{"compound": "O vacancy near the amorphous La2O3/amorphous HfO2 interface", "system": "0.5 Å into the amorphous HfO2 from interface 1, total charge 0, reaction: the O vacancy + H2 → 2 H on its cations", "method": "HISS", "remark": "one path at one site in one model; may include a change elsewhere in the stack; not checked against measurements", "EFS − E(site⁰) − E(H2, gas) [eV]": -1.91}